The recoil ejection of H from the surface of dimerized Si(100) (2×1) with a single H chemisorbed on every dimer atom (H recoil perpendicular to and away from the surface, outermost site, 1 H–Si surface bond, cell area 1.18 nm², 0 K) was studied in DFT (r2SCAN), where its length of its H-Si bond to the surface (before the kick) equals 1.49 Å and its Bader charge of the kicked H (before the kick) equals -0.61 e.